Calculated properties

## corundum (Al2O3), Zn-H pair (Zn_Al–H_i), charge +1, spin 1/2, about C1 symmetry, nucleus: Al with 6 O at 1.83 to 2.11 Å, 1.98 Å from the atom with the most spin
PBEsol on HSE06 geometries results
remark: the isotropic part lacks core polarization
²⁷Al isotropic hyperfine coupling constant: -10.2 MHz
b(²⁷Al) = (A∥ − A_iso)/2: 0.53 MHz